When the reaction Si2H6(g) + H* → SiH3* + SiH4(g) (exchange with a surface group; the molecule's Si atom gives one of its own H atoms to the leaving group, and takes the surface's) at a surface Ge atom next to Si on H-covered Si(001)-2×1 (2.36 nm² cell) is calculated with r²SCAN+rVV10, the d_Si-Ge (new bond, final state) is 2.37 Å and the d_Si-H (new bond, final state) is 1.49 Å.
When the reaction SiHCl3(g) → SiCl3* + H* (dissociative adsorption) at the two atoms of one dimer (bare Ge and bare Ge) on otherwise H-terminated Ge(001)-(2×1) (2.56 nm² cell) is calculated with r²SCAN+rVV10, the d_Si-Ge (new bond, final state) is 2.37 Å and the d_H-Ge (new bond, final state) is 1.54 Å.
When the reaction SiH4(g) → SiH3* + H* (dissociative adsorption) at the two atoms of one dimer (bare Ge and bare Ge) on clean Si0.75Ge0.25(001)-2×1, strained to the lattice of Si (−1.0%) (2.36 nm² cell) is calculated with r²SCAN+rVV10 (remark: one random arrangement of the alloy), the d_Si-Ge (new bond, final state) is 2.37 Å and the d_H-Ge (new bond, final state) is 1.54 Å.
When the reaction SiH2Cl2(g) → SiH2Cl* + Cl* (dissociative adsorption; SiH2Cl goes to the Ge atom and Cl to the Sn atom) at the two atoms of one dimer (bare Ge and bare Sn) on otherwise H-terminated Ge(001)-(2×1) (2.56 nm² cell) is calculated with r²SCAN+rVV10, the d_Si-Ge (new bond, final state) is 2.37 Å and the d_Cl-Sn (new bond, final state) is 2.37 Å.